crystal & case & method & remark & ¹⁷O quadrupole coupling C_Q (eQV_zz/h) [MHz] & electric field gradient asymmetry parameter \\
\hline
amorphous phase of InGaZnO$_4$ (3 K/ps quench) & O atom (bonded to 1 In, 2 Ga and 1 Zn at 1.86 to 2.35 Å), defect-free, quenched sample 7 & r2SCAN meta-GGA & such values missed their lab check; a learned potential made the glass & 2.91 & 0.64 \\